Simulation summary

Compound  Symmetry  Case  Method  Remark  Result  expt.
Sr2MgIn2N4  P21/c  -  DFT (r2SCAN)  -  theoretical smallest direct band-gap energy Eg,dir 0.35 eV  -
ZnGe2MoO8  #3  -  derived from AFQMC on cohesion (with the RPA's size correction)  -  correlation contribution to E_coh 2.54 eV/atom  -
L12 Fe3Ga(221) surface  -  -  DFT (r2SCAN)  -  electron work function 4.35 eV  -
Cs2NaLuAl2V8Si14O46  #1  -  r2SCAN+U+rVV10  -  incompressibility 45 GPa  -
ThCo3(01-18) surface  #166  -  DFT (r2SCAN)  -  surface energy γ 1.61 J m⁻²  -
CuGeO3  #62  -  r2SCAN+U  -  incompressibility 106 GPa  CuGeO3 (orthorhombic, Pmma): bulk modulus 39.5 GPa (hydrostatic pressure medium, high-pressure X-ray diffraction)
BiSc2F3  #63  -  r2SCAN+rVV10  the magnetic order is undecided  net spin moment 0.02 Bohr magnetons per atom  -
Mg9V7O16  #12  -  r2SCAN+U  -  E_form -2.65 eV/atom  -
SrMo2SnAs6  #2  no spin  DFT (r2SCAN)  -  theoretical band gap 0.00 eV  -
BaY2TiO6  #146  -  DFT (r2SCAN)  -  average volume per atom 13.7 Å³/atom  -
InTaS4  P21  -  r2SCAN+rVV10  -  average volume per atom 23.1 Å³/atom  -
ThZr2Fe9(0001) surface  #166  -  DFT (r2SCAN)  -  surface energy γ 2.05 J m⁻²  -